DFT results

formula; symmetry; case; theory; remark; calculated band gap E_g [eV]; expt.
Fe2PSiY; I4mm; -; HSE06 hybrid DFT; -; 0.00; -
Al2S3 (aluminium sulphide); I4_1md; -; rSCAN; -; 3.67; Al2S3 (wurtzite): band gap 4.1 eV (298 K)
Al2PSb; P3m1; +3% uniaxial strain along [11-20], other dimensions held; DFT (PBEsol); doubtful: the gap is so narrow that the bands may be crossed or inverted; 0.06; -
MnCo2Sn; Fm-3m; +1.5% biaxial strain in the (001) plane; r2SCAN meta-GGA; -; 0.00; -